DFT results

low-density amorphous InGaZnO₄ (5.53 g/cm³), 13 O atoms (those within 4 Å of the defect) at an O vacancy (charge +2; the missing O was bonded to 3 In and 1 Zn; nearest metals In at 2.2 Å, In at 2.4 Å, In at 2.8 Å, In at 3.3 Å and Zn at 3.5 Å) / r²SCAN (remark: not checked against measurements; a learned potential made the glass; includes a lasting rearrangement of the glass; without the cell's charged background, about 0.2 eV higher per unit of positive charge) / average initial-state O 1s core-level binding energy shift relative to the same atoms in the defect-free structure: 0.02 eV